Computed values

orthorhombic germanium(IV) selenide (Fdd2), -2.4% biaxial strain parallel to (100) by DFT-PBEsol -> calculated bandgap 1.34 eV [experiment: unstrained GeSe2 (amorphous): optical gap = 2.24 eV (298 K, approximate)]